DFT results

formula; system; theory; mean q_B(Zn) [e]; mean q_B(Na) [e]; mean q_B(Al) [e]; mean q_B(O) [e]
sodium and aluminum co-doped ZnO, hexagonal BN-like polymorph with planarity enforced, 25% and 25% of cation sites respectively; stress-free, one quasi-random Zn24Na12Al12O48 cell; r2SCAN+rVV10; 1.30; 0.85; 2.57; -1.50